First-principles data

When ScPdGa (space group Pnma) (DFT-r2SCAN optimised structure, b<sub>0</sub> < a<sub>0</sub> < c<sub>0</sub>) is calculated with PBEsol + Boltzmann transport with a constant mean free path (remark: the same calculation in r2SCAN missed its lab check; so anisotropic that a polycrystal's value can lie far from the mean), the apparent Hall density at T = 295 K based on the magnitude of the average R<sub>H</sub> is 7.23 ×10²² cm⁻³ and the Hall mobility μ<sub>H</sub> at 295 K per nanometer of mean free path is 0.660 cm²/Vs.
When Lu<sub>2</sub>Cu<sub>2</sub>In (space group P4/mbm) (crystal structure from r2SCAN) is calculated with r²SCAN + Boltzmann transport with a constant mean free path (remark: this method missed its lab check; so anisotropic that a polycrystal's value can lie far from the mean), the apparent Hall density at T = 295 K based on the magnitude of the average R<sub>H</sub> is 4.08 ×10²² cm⁻³ and the Hall mobility μ<sub>H</sub> at 295 K per nanometer of mean free path is 1.24 cm²/Vs.